DFT results

1. ZrFeIn$_{5}$ [No. 123]: r2SCAN meta-GGA In 5p orbital occupancy per atom 2.1, centre of gravity of the occupied In 5p states with respect to the Fermi energy -3.80 eV
2. Ti$_{3}$Te$_{4}$Se$_{2}$ [No. 156]: r2SCAN+rVV10 Se 4p orbital occupancy per atom 4.5, centre of gravity of the occupied Se 4p states with respect to the Fermi energy -3.44 eV
3. C$_{18}$H$_{14}$Cl$_{2}$CoN$_{2}$ [No. 13]: r2SCAN+rVV10 N 2p orbital occupancy per atom 3.6, centroid of the occupied N 2p PDOS (E$_{VBM}$ = 0) -5.45 eV, H 1s orbital occupancy per atom 0.7, centroid of the occupied H 1s PDOS (E$_{VBM}$ = 0) -6.34 eV, Co 3d orbital occupancy per atom 7.3, centroid of the occupied Co 3d PDOS (E$_{VBM}$ = 0) -2.01 eV
4. HgCdS2 [Pnma]: r2SCAN+rVV10 Hg 5d orbital occupancy per atom 9.9, centroid of the occupied Hg 5d PDOS (E$_{VBM}$ = 0) -6.51 eV, Cd 4d orbital occupancy per atom 10, centroid of the occupied Cd 4d PDOS (E$_{VBM}$ = 0) -8.13 eV, S 3p orbital occupancy per atom 5.1, centroid of the occupied S 3p PDOS (E$_{VBM}$ = 0) -2.52 eV
5. LaRuAsF [No. 129]: r2SCAN meta-GGA La 5d orbital occupancy per atom 1.5, centre of gravity of the occupied La 5d states with respect to the Fermi energy -3.82 eV, La 4f orbital occupancy per atom 0.2, centre of gravity of the occupied La 4f states with respect to the Fermi energy -2.67 eV, Ru 4d orbital occupancy per atom 7.4, centre of gravity of the occupied Ru 4d states with respect to the Fermi energy -2.65 eV
6. La8Ge5Si [I-4]: r2SCAN meta-GGA La 5d orbital occupancy per atom 2.0, centre of gravity of the occupied La 5d states with respect to the Fermi energy -1.87 eV, La 4f orbital occupancy per atom 0.1, centre of gravity of the occupied La 4f states with respect to the Fermi energy -1.14 eV, Ge 4s orbital occupancy per atom 1.4, centre of gravity of the occupied Ge 4s states with respect to the Fermi energy -7.63 eV
7. K$_{2}$BaSbF [No. 123]: r2SCAN+rVV10 Sb 5p orbital occupancy per atom 4.8, centroid of the occupied Sb 5p PDOS (E$_{VBM}$ = 0) -0.99 eV, F 2p orbital occupancy per atom 5.7, centroid of the occupied F 2p PDOS (E$_{VBM}$ = 0) -6.46 eV
8. Fr$_{5}$HBr$_{4}$ [No. 139]: r2SCAN+rVV10 H 1s orbital occupancy per atom 1.6, centroid of the occupied H 1s PDOS (E$_{VBM}$ = 0) -0.23 eV, Br 4p orbital occupancy per atom 5.8, centroid of the occupied Br 4p PDOS (E$_{VBM}$ = 0) -2.21 eV
9. Ba$_{2}$SnBr [No. 12]: r2SCAN+rVV10 Ba 5p orbital occupancy per atom 5.9, centre of gravity of the occupied Ba 5p states with respect to the Fermi energy -14.62 eV, Sn 5s orbital occupancy per atom 1.7, centre of gravity of the occupied Sn 5s states with respect to the Fermi energy -6.82 eV, Sn 5p orbital occupancy per atom 4.0, centre of gravity of the occupied Sn 5p states with respect to the Fermi energy -1.42 eV
10. BaMgSnS$_{4}$ [No. 43]: r2SCAN+rVV10 Ba 5p orbital occupancy per atom 6.0, centroid of the occupied Ba 5p PDOS (E$_{VBM}$ = 0) -11.38 eV, Sn 5s orbital occupancy per atom 1.2, centroid of the occupied Sn 5s PDOS (E$_{VBM}$ = 0) -7.74 eV, Sn 5p orbital occupancy per atom 2.0, S 3p orbital occupancy per atom 5.0
11. MgCuAgAl [No. 216]: r2SCAN meta-GGA Cu 3d orbital occupancy per atom 9.8, centre of gravity of the occupied Cu 3d states with respect to the Fermi energy -3.55 eV, Ag 4d orbital occupancy per atom 9.8, centre of gravity of the occupied Ag 4d states with respect to the Fermi energy -6.14 eV, Al 3p orbital occupancy per atom 3.2, centre of gravity of the occupied Al 3p states with respect to the Fermi energy -3.39 eV
12. SrPt$_{2}$ZnGa [No. 119]: r2SCAN meta-GGA Ga 4p orbital occupancy per atom 2.4, centre of gravity of the occupied Ga 4p states with respect to the Fermi energy -3.60 eV
13. TlIn$_{2}$F$_{4}$ [No. 1]: r2SCAN meta-GGA In 5p orbital occupancy per atom 0.8, centroid of the occupied In 5p PDOS (E$_{VBM}$ = 0) -3.96 eV, F 2p orbital occupancy per atom 5.6, centroid of the occupied F 2p PDOS (E$_{VBM}$ = 0) -4.74 eV
14. Li$_{4}$GdOsO$_{6}$ [No. 5]: r2SCAN meta-GGA O 2p orbital occupancy per atom 5.0, centroid of the occupied O 2p PDOS (E$_{VBM}$ = 0) -3.24 eV
15. Ag$_{2}$Au$_{4}$Ga [No. 65]: r2SCAN meta-GGA Ga 4p orbital occupancy per atom 2.5, centre of gravity of the occupied Ga 4p states with respect to the Fermi energy -4.40 eV
16. RbTlSiS$_{3}$ [No. 12]: r2SCAN+rVV10 S 3p orbital occupancy per atom 4.7, centroid of the occupied S 3p PDOS (E$_{VBM}$ = 0) -2.13 eV
17. Na$_{2}$In$_{2}$As$_{3}$ [No. 12]: r2SCAN+rVV10 In 5s orbital occupancy per atom 1.1, centre of gravity of the occupied In 5s states with respect to the Fermi energy -6.72 eV, In 5p orbital occupancy per atom 1.7, As 4s orbital occupancy per atom 1.6, centre of gravity of the occupied As 4s states with respect to the Fermi energy -11.05 eV, As 4p orbital occupancy per atom 3.9
18. TiIrBi [No. 216]: r2SCAN meta-GGA Bi 6p orbital occupancy per atom 3.5, centroid of the occupied Bi 6p PDOS (E$_{VBM}$ = 0) -3.61 eV
19. Fe$_{3}$Ni$_{2}$Ir [No. 65]: r2SCAN meta-GGA Fe 3d orbital occupancy per atom 6.6, centre of gravity of the occupied Fe 3d states with respect to the Fermi energy -3.13 eV, Ni 3d orbital occupancy per atom 8.8, centre of gravity of the occupied Ni 3d states with respect to the Fermi energy -2.31 eV, Ir 5d orbital occupancy per atom 8.1, centre of gravity of the occupied Ir 5d states with respect to the Fermi energy -3.43 eV
20. FeCoGaGe [F-43m]: r2SCAN meta-GGA Ga 4p orbital occupancy per atom 2.3, centre of gravity of the occupied Ga 4p states with respect to the Fermi energy -5.02 eV, Ge 4s orbital occupancy per atom 1.3, centre of gravity of the occupied Ge 4s states with respect to the Fermi energy -10.03 eV, Ge 4p orbital occupancy per atom 2.9, centre of gravity of the occupied Ge 4p states with respect to the Fermi energy -5.06 eV
21. BaPd$_{4}$In$_{6}$ [No. 187]: r2SCAN meta-GGA In 5p orbital occupancy per atom 2.0, centre of gravity of the occupied In 5p states with respect to the Fermi energy -3.15 eV
22. Y5Mg13Cu5 [Cmcm]: r2SCAN meta-GGA Y 4d orbital occupancy per atom 2.5, centre of gravity of the occupied Y 4d states with respect to the Fermi energy -1.57 eV, Cu 3d orbital occupancy per atom 9.8, centre of gravity of the occupied Cu 3d states with respect to the Fermi energy -3.21 eV
23. NiAuTe$_{2}$ [No. 166]: r2SCAN+rVV10 Te 5p orbital occupancy per atom 4.3, centre of gravity of the occupied Te 5p states with respect to the Fermi energy -3.70 eV
24. TaMn$_{2}$Fe$_{5}$ [No. 139]: r2SCAN meta-GGA Ta 5d orbital occupancy per atom 4.2, centre of gravity of the occupied Ta 5d states with respect to the Fermi energy -3.04 eV, Mn 3d orbital occupancy per atom 5.6, centre of gravity of the occupied Mn 3d states with respect to the Fermi energy -3.18 eV, Fe 3d orbital occupancy per atom 6.7, centre of gravity of the occupied Fe 3d states with respect to the Fermi energy -2.66 eV
25. Bi$_{4}$CoFe$_{3}$O$_{8}$(AsO$_{4}$)$_{4}$ [No. 2]: r2SCAN+U Fe 3d orbital occupancy per atom 5.6, centre of gravity of the occupied Fe 3d states with respect to the Fermi energy -6.22 eV, As 4s orbital occupancy per atom 0.5, centre of gravity of the occupied As 4s states with respect to the Fermi energy -9.54 eV, As 4p orbital occupancy per atom 1.2, centre of gravity of the occupied As 4p states with respect to the Fermi energy -5.70 eV
26. rock-salt SnS [Fm-3m]: r2SCAN meta-GGA Sn 5s orbital occupancy per atom 1.9, centre of gravity of the occupied Sn 5s states with respect to the Fermi energy -6.33 eV, Sn 5p orbital occupancy per atom 1.6, S 3p orbital occupancy per atom 4.6, centre of gravity of the occupied S 3p states with respect to the Fermi energy -3.98 eV
27. YPt$_{9}$In$_{2}$ [No. 123]: r2SCAN meta-GGA In 5p orbital occupancy per atom 2.0, centre of gravity of the occupied In 5p states with respect to the Fermi energy -4.70 eV
28. Au$_{5}$SnSi [No. 123]: r2SCAN meta-GGA Si 3p orbital occupancy per atom 3.1, centre of gravity of the occupied Si 3p states with respect to the Fermi energy -4.89 eV
29. Ru6ZnGa5 [Cmmm]: r2SCAN meta-GGA Ru 4d orbital occupancy per atom 7.5, centre of gravity of the occupied Ru 4d states with respect to the Fermi energy -2.07 eV, Zn 3d orbital occupancy per atom 9.9, centre of gravity of the occupied Zn 3d states with respect to the Fermi energy -7.06 eV, Ga 4s orbital occupancy per atom 1.0, centre of gravity of the occupied Ga 4s states with respect to the Fermi energy -7.43 eV
30. Pd$_{7}$AuGa$_{2}$ [No. 139]: r2SCAN meta-GGA Ga 4p orbital occupancy per atom 1.9, centre of gravity of the occupied Ga 4p states with respect to the Fermi energy -3.51 eV
31. HfZr2Ni2Pd2As4 [Pm]: r2SCAN meta-GGA Hf 5d orbital occupancy per atom 3.0, centre of gravity of the occupied Hf 5d states with respect to the Fermi energy -3.31 eV, Zr 4d orbital occupancy per atom 3.1, centre of gravity of the occupied Zr 4d states with respect to the Fermi energy -3.04 eV, Ni 3d orbital occupancy per atom 8.9, centre of gravity of the occupied Ni 3d states with respect to the Fermi energy -2.37 eV
32. K$_{2}$Co$_{3}$V$_{2}$O$_{8}$(OH)$_{2}$ [No. 12]: r2SCAN+U O 2p orbital occupancy per atom 5.0, centroid of the occupied O 2p PDOS (E$_{VBM}$ = 0) -3.08 eV, H 1s orbital occupancy per atom 0.3, centroid of the occupied H 1s PDOS (E$_{VBM}$ = 0) -6.75 eV